{"formula": "reaction Ru(chd)(CO)3(g) + AlH(CH3)2(g) → RuAl(s) + 1/2 chd(g) + 1/2 C6H6(g) + 3 CO(g) + 2 CH4(g)", "case": "chd: 1,3-cyclohexadiene", "xc": "ωB97M(2) with measured sublimation enthalpies and rev-vdW-DF2's formation energy of the solid", "remark": "the same calculation in ωB97M-V missed its lab check", "reaction enthalpy at 298 K [eV]": -0.68}
{"formula": "the reaction Ru(cyclo[C(CH2CH2)CHCHCHCH])(dmpd)* → Ru(dmpd)* + cyclo[C(CH2CH2)CHCHCHCH]* on Ru(10-11)", "case": "dmpd: 2,4-dimethylpentadienyl", "xc": "harmonic transition-state theory on RPBE//rev-vdW-DF2", "remark": "an adsorbate's ring lies on the surface, and has nearly left its metal", "log10 of the forward rate constant in s⁻¹ (200 °C)": 9.8, "log10 of the forward rate constant in s⁻¹ (300 °C)": 10.3, "log10 of the forward rate constant in s⁻¹ (400 °C)": 10.7}
{"formula": "gas-phase dissociation YEt2(NH2) → YEt(NH2) + C2H5", "xc": "ωB97M-V//ωB97X-D3(BJ)", "remark": "not checked against measurements", "bond dissociation energy at 0 K [eV]": 2.81}
{"formula": "HfO2", "sg": "Pca21", "case": "C on O's site next to Sc on Hf's site, charge 0, spin 1/2, on the O site with 3 Hf at a mean 2.10 Å, about C1 symmetry, nucleus: O with 1 C at 1.42 Å, 1 Sc at 2.06 Å and 1 Hf at 2.14 Å, 1.42 Å from the atom with the most spin", "xc": "PBEsol on HSE06 geometries", "remark": "this charge is never the stable one; the electron may be partly the host's own", "isotropic ¹⁷O hyperfine coupling a [MHz]": -6.58, "axial ¹⁷O hyperfine coupling b (A∥ = a + 2b) [MHz]": -21.9, "quadrupole coupling eQVzz/h of ¹⁷O [MHz]": -6.84, "net spin on the atom (in its Voronoi cell) [electrons]": 0.137}
{"formula": "prereaction complex for gas-phase formation of AlHCl2 and CH4 from AlH(CH3)Cl and HCl by protonolysis", "case": "spin singlet", "xc": "r2SCAN-D4//ωB97X-D3(BJ)", "remark": "not checked against measurements", "enthalpy at 298 K relative to the separated reactants [kJ/mol]": -29.6}
{"formula": "free-standing (110) slab of nonpolar orthorhombic (Pbcn) ZrO2 with 6 cation layers", "case": "indices based on a 5.0 × 5.6 × 5.2 Å unit cell, bare surfaces, symmetry preserved", "xc": "r2SCAN+rVV10", "remark": "not checked against measurements; the Pbcn crystal isn't quite a minimum; keeps its phase only while its symmetry is held; the k-mesh can miss a band edge", "ionisation energy (mean of both faces) [eV]": 6.47, "electron affinity (mean of both faces) [eV]": 2.13, "theoretical band gap (counting any surface states) [eV]": 4.35}
{"formula": "first intermediate species in the splitting of the In–P linkage of In(OH)2(H2O)–PH2 (a molecular cluster model of InP) by HF attack in water", "case": "2 further explicit waters, etchant at 1 mol/L, a path on which the metal first binds the new group; at this point: with the bond whole and no new group other than water on the metal", "xc": "B3LYP-D4/C-PCM", "In-P distance (bond to the leaving group) [Å]": 2.702}
{"formula": "a-La2Si2O7", "case": "reaction Si-O + NH3 → Si-NH2 + H-O of one molecule with one Si-O bond, one Si–O site (1.62 Å) chosen for a low transition state, Si attacked and bonded to 4 O, O leaving and bonded to 1 Si and 2 La at 85° and 125° to the bond, measured in the product", "xc": "r2SCAN+rVV10", "remark": "a learned potential made the glass; other bonds change too", "Bader charge of the attacked Si [e]": 3.19, "Bader charge of the leaving O [e]": -1.30, "Bader charge of the molecule's N [e]": -1.68, "Bader charge of the transferred H [e]": 0.58}
{"formula": "vacant O site with 2 N occupying 2 adjacent O sites, near the amorphous HfO2/amorphous In2O3 interface", "case": "0.6 angstroms inside the In2O3 (amorphous) from interface 1", "xc": "TASK", "remark": "one site in one model; shallow levels aren't counted; the defect moves or rebonds away from this site; includes a wider rearrangement of the stack; a more oxidized form may be more stable", "stable charge with the Fermi level at the VBM of amorphous In2O3 [e]": 6}
{"formula": "reactant complex of the gas-phase addition MoO2(acac)2 + N2H4 → MoO(NH2NH)(acac)2(OH)", "case": "singlet; acac: acetylacetonate", "xc": "ωB97X-D3(BJ)", "H-N distance (bond that the reaction breaks) [Å]": 1.02, "H-N Mayer bond order (bond that the reaction breaks)": 0.97, "Mo-N distance (bond that the reaction forms) [Å]": 3.93, "Mo-N Mayer bond order (bond that the reaction forms)": 0.00, "H-O distance (bond that the reaction forms) [Å]": 2.32, "H-O Mayer bond order (bond that the reaction forms)": 0.00}
{"formula": "amorphous In-Ga-Zn oxide (In:Ga:Zn = 3:1:1)", "case": "Ga atom (bonded to 4 O; 3.31 Å from the defect) at an O vacancy holding two H (charge +2; as one H on metal and a hydroxyl; the missing O was bonded to 2 In and 1 Ga; nearest metals Ga at 1.7 Å, In at 2.3 Å, In at 2.9 Å, In at 3.3 Å and Zn at 3.4 Å)", "xc": "HSE06 on r2SCAN geometries", "remark": "such values missed their lab check; a learned potential made the glass; includes a lasting rearrangement of the glass", "quadrupole coupling C_Q of ⁷¹Ga [MHz]": -17.2}
{"formula": "amorphous SiO2 with 4.1 OH/nm²", "case": "band of the Si-O stretch of OH bonded to Si (mixed with the motion of the slab's own bonds; Si-O stretch of O bonded to Mo and Si; the lower in wavenumber of 2 such; 5 modes per cell) at the reacting site after the step O-H* + O-MoCl4* → (O)2MoCl3* + HCl (earlier: MoCl5 binds at O-H and loses Cl as HCl), A_cell = 1.5 nm²", "xc": "r2SCAN+rVV10", "remark": "not checked against measurements; one small patch, and a learned potential made the glass; the product may have lower forms", "infrared intensity (per cell, field normal to the surface) [km/mol]": 13}
{"formula": "ordered Ga0.125Al0.875N", "sg": "Cm", "case": "Ag_i, ordered phase of the alloy", "xc": "DD-RSH-CAM", "remark": "a lower state may be missing; this method missed its lab check", "highest stable charge [e]": 2, "lowest stable charge [e]": -1}
{"formula": "gaseous TaCl5(PMe3)", "case": "name: pentachloro(trimethylphosphine)tantalum", "xc": "G0W0@ωB97X-D3(BJ)//ωB97X-D3(BJ)", "remark": "not checked against measurements", "binding energy of occupied level 1 (counted from the highest, with levels of like energy grouped) [eV]": 9.9, "binding energy of occupied level 2 (counted from the highest, with levels of like energy grouped) [eV]": 10.5, "binding energy of occupied level 3 (counted from the highest, with levels of like energy grouped) [eV]": 11.2, "binding energy of occupied level 4 (counted from the highest, with levels of like energy grouped) [eV]": 12.4, "binding energy of occupied level 5 (counted from the highest, with levels of like energy grouped) [eV]": 12.4, "binding energy of occupied level 6 (counted from the highest, with levels of like energy grouped) [eV]": 12.9}
{"formula": "fully CH3-capped Si(111) (1:1 ratio of CH3 to top-layer Si)", "case": "etch step (*Si)3Si(CH3) + HCl(g) → (*Si)3SiCl + CH4(g) (HCl replacing CH3), 1.15 nm² slab model", "xc": "r2SCAN+rVV10", "Si-Cl distance at the transition state (a bond that the reaction forms) [Å]": 3.55, "C-H distance at the transition state (a bond that the reaction forms) [Å]": 1.12, "Cl-H distance at the transition state (a bond that the reaction breaks) [Å]": 2.19, "Si-C distance at the transition state (a bond that the reaction breaks) [Å]": 2.67}
{"formula": "transfer of one hydrogen atom from CH3OH* to the surface, leaving CH3O*, on Rh(111) initially covered with 1.9 Cp rings/nm²", "case": "lateral cell area: 1.57 nm²", "xc": "RPBE//rev-vdW-DF2", "remark": "it binds differently on the clean surface; the clean surface's cell may differ in width", "energy of the transition state less that on the clean surface, both relative to the gas [eV]": 0.04}